With rev-vdW-DF2//r2SCAN+rVV10, we obtain for the reaction O-[C3H9Si]* + Ru(EtCp)2 → O-Ru(EtCp)* + [C3H9Si]EtCp (Ru(EtCp)2 = bis(ethylcyclopentadienyl)ruthenium) at a full inhibitor layer of (diethylamino)trimethylsilane (bound by SiMe3(NEt2) + H* → SiC3H9* + C4H11N; 2.8 per nm²), less one molecule per cell, on amorphous SiO2 with 4.1 OH per nm² (1.45 nm² cell) (remark: not checked against measurements; a higher saddle may lie on the way; from a constrained structure, not a true saddle; one patch of a glass that a learned potential made; the slab has a lower form) an energy of the transition state with respect to the separated reactants of 3.20 eV and an activation barrier from the adsorbed state of 3.95 eV.
Calculations on the reaction [C4H11O3P]* + Ru(tmm)(CO)3 → [C4H11O3P]Ru(tmm)(CO)2* + CO (Ru(tmm)(CO)3 = tricarbonyl(trimethylenemethane)ruthenium) at a full inhibitor layer of butylphosphonic acid (bound by BuPO3H2 → PC4H10O3* + ½ H2; 5.7 per nm²), less one molecule per cell, on bare (0001) face of ruthenium (1.57 nm² supercell) with optB88-vdW//r2SCAN+rVV10 (remark: not checked against measurements; from a constrained structure, not a true saddle; the reference layer relaxed to a lower form) yield an energy of the transition state with respect to the separated reactants of 3.49 eV and an activation barrier from the adsorbed state of 4.10 eV.
Calculations on the reaction [C2F3O2]* + Ru(EtCp)2 → EtCp* + [C2F3O2]Ru(EtCp) (Ru(EtCp)2 = bis(ethylcyclopentadienyl)ruthenium) at a full inhibitor layer of CF3COOH (bound by CF3COOH + NH2* → C2O2F3* + NH3; 3.4 per nm²) on non-crystalline Si₃N₄ with 4.3 surface NH₂ and 4.3 surface NH per square nanometer (1.16 nm² supercell) with HSE06-D3(BJ)//r2SCAN+rVV10 (remark: not checked against measurements; a structure isn't fully relaxed; from a constrained structure, not a true saddle; its edge-sharing tetrahedra may be unusually reactive; one patch of a glass that a learned potential made; other bonds change too; the slab has a lower form) yield an energy of the transition state with respect to the separated reactants of 5.94 eV and an activation barrier from the adsorbed state of 6.52 eV.